With HSEsol, of the electrons alone, at long wavelengths, we obtain for CdMg2Se3 (space group Cc, no. 9) a double refraction of 0.006 and an optical index n of 2.190.

With r2SCAN+rVV10, we obtain for Cd2Zn2TeS3 (space group C2) a lattice contribution to the thermal conductivity along a at room temperature (Boltzmann transport, r2SCAN functional) of 6.27 W/m-K, a κ_lat,b (300 K, BTE, r2SCAN) of 6.35 W/m-K, a lattice thermal conductivity along the c axis at room temperature (BTE, r2SCAN) of 6.79 W/m-K, a MFP below which phonons contribute 50% of κ_lat at room temperature (r²SCAN, BTE) of 140.7 nm, a r2SCAN-BTE orientationally averaged lattice thermal conductivity at room temperature in the isotopically pure limit of 6.69 W/m-K and a Γ_4ph/Γ_total of heat-carrying phonons at room temperature (r2SCAN, BTE) of 19.9 %.

Calculations on OZn2Zr4 (space group C2/m, no. 12) with r2SCAN, with independent particles yield a 193 nm k value of the film of 1.67, a refractive index n of the film at 193 nm of 1.61 and a layer thickness d (OD = 3, λ = 193 nm) of 65 nm.

With HSE, we obtain for Ca2OSe (space group Pmmn) a total magnetic moment per atom of 0.00 μB/atom.